Computed values

At the r²SCAN level, ZrO2 (Pca21) shows a K/μ of 1.92, a longitudinal speed of sound of 7.62 km/s, a shear-wave speed cs of 4.22 km/s, a mean sound speed of 4.70 km/s, a characteristic Debye temperature Θ of 622 K and a glass limit of κ_lat of 1.8 W m⁻¹ K⁻¹. Experimentally, ZrO2 (phase not stated) has a longitudinal speed of sound of 7.02 km/s (ceramic, sample density 5.70 g/cm3) and a transverse speed of sound of 3660 m/s (ceramic, sample density 5.70 g/cm3).
At the r2SCAN+U level, CoTaNbO₆ (P4₂nm, #102) shows a Nb–O nearest-neighbor distance of 1.97 Å, a Ta–O nearest-neighbor distance of 1.97 Å and a Co–O nearest-neighbor distance of 2.09 Å.
At the r2SCAN+U level, LiMg14MnO16 (Pmmm) shows a mean Li Bader volume of 3.0 Å³, a mean Mg Bader volume of 4.5 Å³, a mean Mn Bader volume of 7.6 Å³ and a mean O Bader volume of 14.0 Å³.
At the r²SCAN level, Gd₂Cu₂Tl (Cmmm, #65) shows a n(Tl 6s) per atom summed over filled states of 1.4, a DOS-weighted average of E − EF over occupied Tl 6s states of -6.84 eV, a n(Tl 6p) per atom summed over filled states of 2.3 and a DOS-weighted average of E − EF over occupied Tl 6p states of -1.81 eV.
According to r²SCAN, Y₂Hf₂N₃ (C2/m, #12) has a mean Y Bader volume of 14.2 Å³, a mean Hf Bader volume of 17.7 Å³ and a mean N Bader volume of 14.0 Å³.
At the r2SCAN+rVV10 level, U3ScSb5 (P63/mcm) shows a Js of 0.38 T and a Fermi-level spin polarization of 54 %.
At the r²SCAN level, Y2Rh5ZnGa2 (P4/mbm) shows an E_f of -0.76 eV atom⁻¹.
According to r²SCAN, orthorhombic Cu₈SiSe₆ has a density ρ of 6.31 g/cc. When Cu8SiSe6 (phase not stated) is measured, the density is 6.27 g/cm³ (theoretical density from X-ray cell).
At the r²SCAN level, FrRb₂PtO₄ (Immm, #71) shows an energy separation to the next valence band of the same spin of 0.03 eV.
According to HSE, EuTa₂N₄ (Cmcm, #63) has a computed electronic band gap of 0.00 eV.
At the r2SCAN+rVV10 level, ordered Cs₀.₂K₀.₈Cl (Immm, #71) shows a hole effective mass along the b axis of 0.45 m_e and a hole eff. mass (a direction) of 38 m_e.
According to r²SCAN, KH₂PO₄ (monopotassium phosphate) (P2/c, #13) has a n(K 3p) per atom summed over filled states of 6.0, a centre of gravity of the occupied K 3p states with respect to the top of the valence band of -10.89 eV, a n(H 1s) per atom summed over filled states of 0.4, a centre of gravity of the occupied H 1s states with respect to the top of the valence band of -7.67 eV, a n(P 3p) per atom summed over filled states of 1.1 and a centre of gravity of the occupied P 3p states with respect to the top of the valence band of -5.05 eV.
According to r²SCAN, CaAuSb (P6₃/mmc, #194) has a solar absorptance αs (opaque) of 53 %, a luminous transmittance of a 10 nm thick film of 20 %, a width of the hyperbolic region of 0.00 eV and a mean imaginary part of the interband dielectric function from 800 to 2500 nm of 8.2.
According to r²SCAN, TaMnCoIr (Pmmm, #47) has an electronic DOS at the Fermi energy of 0.44 per eV per atom.
According to HSE, SrMn₂(PO₄)₂ (R3̄, #148) has a computed minimum direct band gap of 5.86 eV.
At the r²SCAN level, SrMgGa₃ (Cmcm, #63) shows a mean imaginary part of the interband dielectric function from 800 to 2500 nm of 20.
At the r2SCAN+rVV10 level, GaSnBiTe (R3m, #160) shows an E_f of -0.13 eV atom⁻¹.
According to r²SCAN, Cs₂HgB₉Se₉ (P1̄, #2) has a computed minimum vertical band gap in the presence of SOC of 2.31 eV.
At the r2SCAN shifted to the HSE06 gap level, RbBiF6 (R-3) shows an E_onset (direct absorption, α = 1/μm) of 5.53 eV, a computed onset–gap separation (E_onset − E_gap) of 0.20 eV, an E_onset (direct absorption, α = 10/μm) of 5.76 eV, an α at 589 nm (direct transitions only) of 0.00 per μm and an ideal solar cell efficiency for a 0.5 μm thick absorber with direct absorption only of 0.0 %.
At the r2SCAN+U level, MnCrNbO₆ (P4₂nm, #102) shows a magnitude of the Cr quadrupole coupling constant of 2.80 MHz, a highest nuclear quadrupole resonance frequency of chromium of 1.40 MHz, a main component Vzz of the EFG tensor at Nb of -4.34 ×10²¹ V/m², a Nb quadrupolar asymmetry parameter ηQ of 0.36, a magnitude of the Nb quadrupole coupling constant of 33.6 MHz and a highest nuclear quadrupole resonance frequency of niobium of 5.54 MHz.
According to r²SCAN, DyNiAl (P6̄2m, #189) has a ħω_p (intraband, unscreened) of 3.83 eV, a smallest principal Drude plasma energy ħω_p of 2.91 eV, a lowest plasmon frequency of 15.01 eV, a solar absorptance αs (opaque) of 40 %, a luminous transmittance of a 10 nm thick film of 22 % and a width of the hyperbolic region of 0.00 eV.
At the r²SCAN level, BaSr₂Sn₆ (P6/mmm, #191) shows a magnitude of the Sr quadrupole coupling constant of 2.86 MHz, a highest nuclear quadrupole resonance frequency of strontium of 0.477 MHz, a main component Vzz of the EFG tensor at Sn of -10.1 ×10²¹ V/m² and a Sn quadrupolar asymmetry parameter ηQ of 0.15.
According to r2SCAN+rVV10, the 121Sb Mössbauer spectrum of Ba3PdSb2 (Pnma) has an average isomer shift relative to InSb of 1.20 mm/s.
At the r²SCAN level, Y3Ga4Si2 (C2/m) shows a main component Vzz of the EFG tensor at Si of -1.35 ×10²¹ V/m² and a Si quadrupolar asymmetry parameter ηQ of 0.37.
At the r2SCAN+rVV10 level, RhTeI (C2/m, #12) shows an energy above the hull (EAH) of 8 meV/atom, a cohesive energy per atom of 3.68 eV atom⁻¹, a density ρ of 7.09 g/cc and a SOC-corrected formation energy of -0.404 eV atom⁻¹.
At the r²SCAN level, CuAu-ordered GaAs₀.₅P₀.₅ shows a main component Vzz of the EFG tensor at Ga of -0.41 ×10²¹ V/m², a Ga quadrupolar asymmetry parameter ηQ of 0.84, a magnitude of the Ga quadrupole coupling constant of 1.70 MHz, a highest nuclear quadrupole resonance frequency of gallium of 0.943 MHz, a main component Vzz of the EFG tensor at As of 1.25 ×10²¹ V/m² and an As quadrupolar asymmetry parameter ηQ of 0.00.
At the r²SCAN level, LaPd2Sn2 (P21/m) shows a density ρ of 8.59 g/cc.
At the r²SCAN level, Sr₂Pt₄Sb₃As (P4̄m2, #115) shows a n(As 4s) per atom summed over filled states of 1.8, a DOS-weighted average of E − EF over occupied As 4s states of -11.15 eV, a n(As 4p) per atom summed over filled states of 3.7 and a DOS-weighted average of E − EF over occupied As 4p states of -3.90 eV.
At the r²SCAN level, Ba₄GaBi (C2/c, #15) shows a n(Bi 6s) per atom summed over filled states of 1.9, a DOS-weighted average of E − EF over occupied Bi 6s states of -10.41 eV, a n(Bi 6p) per atom summed over filled states of 4.9 and a DOS-weighted average of E − EF over occupied Bi 6p states of -1.99 eV.
At the r²SCAN level, SrRhZn₃ (C2/m, #12) shows an absorptive part of the interband relative permittivity at 0.5 eV of 85, an absorptive part of the interband relative permittivity at 0.75 eV of 45, an absorptive part of the interband relative permittivity at 1 eV of 28, an absorptive part of the interband relative permittivity at 1.25 eV of 21, an absorptive part of the interband relative permittivity at 1.5 eV of 16 and an absorptive part of the interband relative permittivity at 2 eV of 12.
At the r²SCAN level, Pb₄Ga₄GeS₁₂ (P4̄2₁c, #114) shows a mean Pb Bader volume of 25.7 Å³, a mean Ga Bader volume of 12.1 Å³, a mean Ge Bader volume of 12.7 Å³ and a mean S Bader volume of 28.6 Å³.
At the r2SCAN+rVV10 level, CsNaAgI3 (P21/m) shows a mean Bader effective charge QB of Cs of 0.81 e, a mean Bader effective charge QB of Na of 0.87 e, a mean Bader effective charge QB of Ag of 0.30 e and a mean Bader effective charge QB of I of -0.66 e.